Simulation summary

| formula | case | method | result |
|---|---|---|---|
| gaseous Ta((CH3)3CN)(N(CH3)2)3 | - | PBE0-D3(BJ) | magnitude of the electric dipole moment, μ 1.49 D; E(HOMO) -5.67 eV; theoretical HOMO/LUMO gap, ΔE(H-L) 5.37 eV; zero-point energy 975.5 kJ/mol; S° at 298 K 642 J/(mol K) |
| gaseous PtCl2(CO) | - | ωB97X-D3(BJ) | μ$_{tot}$ 1.05 D |
| gaseous ZnMe2(NH3) | - | PBE0-D3(BJ) | molecular dipole 3.78 D; orbital energy of the HOMO -6.46 eV; theoretical HOMO-LUMO separation 5.79 eV; ZPE 281.5 kJ/mol; standard molar entropy S°_m(298 K) 401 J/(mol K); ω of the strongest IR band (harmonic) 1109 cm^-1 |
| an isolated pair of neutral Rh and Sb atoms | lowest electronic state found, positive if the Sb end is positive | scalar-relativistic r²SCAN | μ at 1.4 Å separation 1.03 D; μ at 1.5 Å separation 0.80 D; μ at 1.6 Å separation 0.49 D; μ at 1.8 Å separation 0.20 D; μ at 2 Å separation 0.04 D; μ at 2.2 Å separation -0.16 D |
| an isolated pair of neutral H and P atoms | lowest electronic state found, positive if the P end is positive | scalar-relativistic r²SCAN | μ at 1.2 Å separation -0.70 D |
| an isolated pair of neutral K and Lu atoms | lowest electronic state found, positive if the Lu end is positive | scalar-relativistic r²SCAN | μ at 2.2 Å separation -4.14 D; μ at 2.4 Å separation -4.49 D; μ at 2.6 Å separation -4.66 D; μ at 2.8 Å separation -4.78 D; μ at 3 Å separation -4.94 D; μ at 3.25 Å separation -5.27 D |
| an isolated pair of neutral Rh and Pt atoms | lowest electronic state found, positive if the Pt end is positive | scalar-relativistic r²SCAN | μ at 1.5 Å separation 0.20 D; μ at 1.6 Å separation 0.08 D; μ at 1.8 Å separation -0.92 D; μ at 2 Å separation -1.83 D; μ at 2.2 Å separation -2.27 D |
| gaseous GeF4(NH2Me) | - | PBE0-D3(BJ) | molecular dipole 6.78 D; orbital energy of the HOMO -10.00 eV; theoretical HOMO-LUMO separation 8.93 eV; ZPE 205.9 kJ/mol; standard molar entropy S°_m(298 K) 393 J/(mol K); ω of the strongest IR band (harmonic) 718 cm^-1 |
| gaseous Ir(C2H4)2(SiH3) | - | ωB97X-D3(BJ) | μ$_{tot}$ 2.08 D |
| an isolated pair of neutral Al and Zr atoms | lowest electronic state found, positive if the Zr end is positive | scalar-relativistic r²SCAN | μ at 1.8 Å separation 1.65 D; μ at 2 Å separation 1.27 D; μ at 2.2 Å separation 2.07 D; μ at 2.4 Å separation 2.43 D |
| gaseous AlH2Cl | - | PBE0-D3(BJ) | magnitude of the electric dipole moment, μ 1.29 D; E(HOMO) -8.59 eV; theoretical HOMO/LUMO gap, ΔE(H-L) 6.91 eV; zero-point energy 37.8 kJ/mol; S° at 298 K 253 J/(mol K) |
| Be–Zn pair (neutral atoms, isolated) | lowest electronic state found, positive when Zn carries the partial positive charge | scalar-relativistic r²SCAN | μ at 0.1 Å separation -1.25 D; μ at 0.125 Å separation -1.03 D; μ at 0.15 Å separation -0.91 D; μ at 0.2 Å separation -1.00 D; μ at 0.25 Å separation -1.30 D; μ at 0.3 Å separation -1.62 D |
| gaseous Mo(CO)5 | - | ωB97X-D3(BJ) | μ$_{tot}$ 2.78 D |
| Al–Ar pair (neutral atoms, isolated) | lowest electronic state found, positive when Ar carries the partial positive charge | scalar-relativistic r²SCAN | μ at 2.6 Å separation 1.79 D; μ at 2.8 Å separation 1.27 D; μ at 3 Å separation 0.88 D; μ at 3.25 Å separation 0.55 D |
| Nb–Re pair (neutral atoms, isolated) | lowest electronic state found, positive when Re carries the partial positive charge | scalar-relativistic r²SCAN | μ at 0.8 Å separation -0.23 D; μ at 0.9 Å separation -1.23 D; μ at 1 Å separation -1.60 D; μ at 1.1 Å separation -1.71 D; μ at 1.2 Å separation -1.75 D; μ at 1.3 Å separation -1.84 D |
| an isolated pair of neutral Rb and Rh atoms | lowest electronic state found, positive if the Rh end is positive | scalar-relativistic r²SCAN | μ at 1.3 Å separation 0.95 D; μ at 1.4 Å separation 0.57 D; μ at 1.5 Å separation 0.03 D; μ at 1.6 Å separation -0.60 D; μ at 1.8 Å separation -1.92 D; μ at 2 Å separation -3.20 D |
| gaseous ZrI(OMe)3 | - | PBE0-D3(BJ) | molecular dipole 4.23 D; orbital energy of the HOMO -7.09 eV; theoretical HOMO-LUMO separation 6.59 eV; ZPE 328.4 kJ/mol; standard molar entropy S°_m(298 K) 507 J/(mol K); ω of the strongest IR band (harmonic) 1207 cm^-1 |
| gaseous Hf(C14H20NSi2)(NMe2) (C14H20NSi2 has SMILES C[Si](C)([N-][Si](C)(C)[c-]1cccc1)[c-]1cccc1) | from the crystal with space group P21/c, 4 formula units per primitive cell, hypothetical packing copied from the Zr analogue | rev-vdW-DF2 | total dipole moment μ$_{tot}$ 0.99 D; ⟨Hf–N⟩ 2.105 Å; ⟨Hf–C⟩ 2.520 Å |
| gaseous [HfF4]2 | - | PBE0-D3(BJ) | molecular dipole 0.01 D; orbital energy of the HOMO -12.15 eV; theoretical HOMO-LUMO separation 10.78 eV; ZPE 45.5 kJ/mol; standard molar entropy S°_m(298 K) 506 J/(mol K); ω of the strongest IR band (harmonic) 490 cm^-1 |
| gaseous TeH(NHMe) | - | PBE0-D3(BJ) | molecular dipole 1.22 D; orbital energy of the HOMO -6.28 eV; theoretical HOMO-LUMO separation 5.21 eV; ZPE 159.5 kJ/mol; standard molar entropy S°_m(298 K) 309 J/(mol K); ω of the strongest IR band (harmonic) 2054 cm^-1 |
| gaseous Ru(EtCp)Cl | - | ωB97X-D3(BJ) | μ$_{tot}$ 4.42 D |
| gaseous TaCl4(NSi2H6) | NSi2H6: disilylamido | PBE0-D3(BJ) | molecular dipole 2.82 D; orbital energy of the HOMO -8.67 eV; theoretical HOMO-LUMO separation 5.42 eV; ZPE 163.8 kJ/mol; standard molar entropy S°_m(298 K) 497 J/(mol K); ω of the strongest IR band (harmonic) 911 cm^-1 |
| He–La pair (neutral atoms, isolated) | lowest electronic state found, positive when La carries the partial positive charge | scalar-relativistic r²SCAN | μ at 0.1 Å separation 1.50 D; μ at 0.125 Å separation 1.46 D; μ at 0.15 Å separation -0.27 D; μ at 0.2 Å separation -0.12 D; μ at 0.25 Å separation 0.03 D; μ at 0.3 Å separation 0.16 D |
| Na–Hg pair (neutral atoms, isolated) | lowest electronic state found, positive when Hg carries the partial positive charge | scalar-relativistic r²SCAN | μ at 0.25 Å separation -3.97 D; μ at 0.3 Å separation -3.88 D; μ at 0.35 Å separation -1.39 D; μ at 0.4 Å separation -1.48 D; μ at 0.45 Å separation -0.34 D; μ at 0.5 Å separation 0.90 D |